Simulation summary

[DFT-r2SCAN] NdPS (Pnma, orthorhombic): heat of formation = -1.81 eV/atom
[DFT-r2SCAN] ScW2 (Fd-3m): ρ = 12.42 g/cc, energy relative to competing phases = 86 meV atom⁻¹, cohesive energy (E_coh) = 6.57 eV/atom, total density of states (TDOS) at EF = 1.03 per eV per atom
[r2SCAN+rVV10] Nb₂Mo₃O₁₃Cl₂ (Pm, monoclinic): heat of formation = -2.24 eV/atom
[r2SCAN+rVV10] CsRh₂P₂ (I4/mmm, tetragonal), (001) face: electron work function = 1.58 eV